ordered W0.5Mo0.5Te2 (space group P-6m2); DFT (LDA) (remark: without LO-TO splitting); highest phonon wavenumber at q = 0 (without LO–TO splitting): 294 cm^-1